{"formula": "MgZn2Mn3O8", "sg": "P1", "xc": "r2SCAN+U", "electron density of states mass [m_e]": 3.2, "effective density of conduction states at 300 K [per cm³]": 1.4e+20, "distance to the next conduction band of its spin [eV]": 0.21, "hole mass [m_e]": 3.3, "hole density of states mass [m_e]": 5.3, "effective density of valence states at 300 K [per cm³]": 3e+20}
{"formula": "Mg14MnFeO16", "sg": "Pmmm", "xc": "r2SCAN+U", "electron density of states mass [m_e]": 0.36, "effective density of conduction states at 300 K [per cm³]": 5.5e+18, "distance to the next conduction band of its spin [eV]": 0.24, "hole mass [m_e]": 26, "hole density of states mass [m_e]": 14, "effective density of valence states at 300 K [per cm³]": 1.4e+21}
{"formula": "Cs2PaS3", "sg": "C2/m", "xc": "r2SCAN+rVV10", "electron density of states mass [m_e]": 4.7, "effective density of conduction states at 300 K [per cm³]": 2.6e+20, "distance to the next conduction band of its spin [eV]": 0.10, "hole density of states mass [m_e]": 27, "effective density of valence states at 300 K [per cm³]": 3.5e+21, "distance to the next valence band of its spin [eV]": 1.95}
{"formula": "CuFe3(PO4)4", "sg": "Pm", "xc": "r2SCAN+U", "electron density of states mass [m_e]": 2.9, "effective density of conduction states at 300 K [per cm³]": 1.3e+20, "distance to the next conduction band of its spin [eV]": 0.83, "distance to the conduction bottom of the other spin [eV]": 2.11, "hole mass [m_e]": 7.5, "hole density of states mass [m_e]": 7.7}
{"formula": "MgIn2SnAs4", "sg": "I-42m", "xc": "r2SCAN+rVV10", "electron density of states mass [m_e]": 0.055, "effective density of conduction states at 300 K [per cm³]": 3.2e+17, "distance to the next conduction band [eV]": 1.12, "hole mass [m_e]": 0.49, "hole density of states mass [m_e]": 1.2, "effective density of valence states at 300 K [per cm³]": 3.5e+19}
{"formula": "C16H20FeN14S2", "sg": "P-1", "xc": "r2SCAN+rVV10", "electron density of states mass [m_e]": 15, "effective density of conduction states at 300 K [per cm³]": 1.5e+21, "distance to the next conduction band [eV]": 0.05, "hole density of states mass [m_e]": 25, "effective density of valence states at 300 K [per cm³]": 3.1e+21, "distance to the next valence band [eV]": 0.00}
{"formula": "Ca2SiO3(OH)2", "sg": "Pbca", "xc": "DFT (r2SCAN)", "electron density of states mass [m_e]": 0.48, "effective density of conduction states at 300 K [per cm³]": 8.5e+18, "distance to the next conduction band [eV]": 1.14, "hole mass [m_e]": 6.9, "hole density of states mass [m_e]": 7.9, "effective density of valence states at 300 K [per cm³]": 5.6e+20}
{"formula": "Li3Co(BO3)2", "sg": "P-1", "xc": "r2SCAN+U", "electron density of states mass [m_e]": 22, "effective density of conduction states at 300 K [per cm³]": 2.6e+21, "distance to the next conduction band of its spin [eV]": 0.01, "hole mass [m_e]": 22, "hole density of states mass [m_e]": 18, "effective density of valence states at 300 K [per cm³]": 2e+21}
{"formula": "Na2SrThF8", "sg": "I-4m2", "xc": "DFT (r2SCAN)", "electron density of states mass [m_e]": 1.4, "effective density of conduction states at 300 K [per cm³]": 4.3e+19, "distance to the next conduction band [eV]": 0.02, "hole mass [m_e]": 4.7, "hole density of states mass [m_e]": 4.6, "effective density of valence states at 300 K [per cm³]": 2.4e+20}
{"formula": "KCdAuS2", "sg": "P2/c", "xc": "r2SCAN+rVV10", "electron density of states mass [m_e]": 0.70, "effective density of conduction states at 300 K [per cm³]": 1.5e+19, "distance to the next conduction band [eV]": 0.22, "hole mass [m_e]": 1.0, "hole density of states mass [m_e]": 1.0, "effective density of valence states at 300 K [per cm³]": 2.6e+19}
{"formula": "SrHf15O31", "sg": "P1", "xc": "DFT (r2SCAN)", "electron density of states mass [m_e]": 3.5, "effective density of conduction states at 300 K [per cm³]": 1.7e+20, "distance to the next conduction band [eV]": 0.92, "hole mass [m_e]": 8.0, "hole density of states mass [m_e]": 7.7, "effective density of valence states at 300 K [per cm³]": 5.4e+20}
{"formula": "InGaMoO6", "sg": "P42nm", "xc": "DFT (r2SCAN)", "electron density of states mass [m_e]": 0.92, "effective density of conduction states at 300 K [per cm³]": 2.2e+19, "distance to the next conduction band [eV]": 0.96, "hole mass [m_e]": 2.0, "hole density of states mass [m_e]": 1.9, "effective density of valence states at 300 K [per cm³]": 6.6e+19}
{"formula": "RbNdSe2", "sg": "R-3m", "xc": "r2SCAN+rVV10", "electron density of states mass [m_e]": 1.3, "effective density of conduction states at 300 K [per cm³]": 3.8e+19, "distance to the next conduction band [eV]": 2.27, "hole mass [m_e]": 0.75, "hole density of states mass [m_e]": 1.5, "effective density of valence states at 300 K [per cm³]": 4.4e+19}
{"formula": "BaCaFeSe3", "sg": "Cmcm", "xc": "r2SCAN+rVV10", "electron density of states mass [m_e]": 10, "effective density of conduction states at 300 K [per cm³]": 8.3e+20, "distance to the next conduction band of its spin [eV]": 0.00, "hole mass [m_e]": 3.9, "hole density of states mass [m_e]": 4.3, "effective density of valence states at 300 K [per cm³]": 2.2e+20}
{"formula": "Cs2RbMgH5", "sg": "Immm", "xc": "DFT (r2SCAN)", "electron density of states mass [m_e]": 0.59, "effective density of conduction states at 300 K [per cm³]": 1.1e+19, "distance to the next conduction band [eV]": 1.11, "hole mass [m_e]": 1.4, "hole density of states mass [m_e]": 2.0, "effective density of valence states at 300 K [per cm³]": 7e+19}
{"formula": "KAm(SO4)2", "sg": "P-1", "xc": "DFT (r2SCAN)", "electron density of states mass [m_e]": 16, "effective density of conduction states at 300 K [per cm³]": 1.5e+21, "distance to the next conduction band of its spin [eV]": 0.00, "distance to the conduction bottom of the other spin [eV]": 2.57, "hole mass [m_e]": 39, "hole density of states mass [m_e]": 12}